Q: What does r²SCAN give for BaTb2MgO5 (space group Immm)?
A: The fully quasi-harmonic mean linear thermal expansivity at T = 300 K computed with r2SCAN is 13.1 ppm/°C and the percentage of the positive CTE contribution offset by negative-Grüneisen modes at 300 K (r2SCAN) is 0.0 %.

Q: What does r2SCAN, fully quasi-harmonic give for orthorhombic PbBiO2I (lead bismuth oxyiodide) (space group Cmcm, no. 63)?
A: The fully quasi-harmonic mean linear thermal expansivity at T = 300 K computed with r2SCAN is 22.8 ppm/°C.